Computed values

Crystal  Symmetry  Functional  Average volume per atom [Å3/atom]
Sc2PtCu2  I4/mmm, no. 139  PET-OMat-S (machine-learned potential)  16.3